## low-density amorphous InGaZnO4 (4.75 g/cm³), O atom (bonded to 1 In, 1 Ga and 1 Zn; 3.74 Å from the defect) at an O vacancy holding one H (charge -1; as H on metal; the missing O was bonded to 1 In and 2 Ga; nearest metals Ga at 1.6 Å, Ga at 1.8 Å, In at 2.3 Å, Zn at 3.2 Å and Zn at 3.2 Å)
HSE06 on r2SCAN geometries results
remark: such values missed their lab check; a learned potential made the glass; metals trap two of the electrons, and in HSE06 such forms are almost never as stable as charge +1
¹⁷O quadrupole coupling C_Q (eQV_zz/h): 4.90 MHz

## amorphous In-Ga-Zn-O (In:Ga:Zn = 3:1:2), O atom (bonded to 1 In, 1 Ga and 1 Zn; 3.02 Å from the defect) at interstitial H (charge -1; as H on metal; nearest metals Zn at 1.6 Å, Zn at 1.7 Å, Ga at 3.1 Å, In at 3.3 Å and In at 3.3 Å)
LAK on r2SCAN geometries results
remark: such values missed their lab check; a learned potential made the glass; usually not the lowest form at this charge
¹⁷O quadrupole coupling C_Q (eQV_zz/h): -2.99 MHz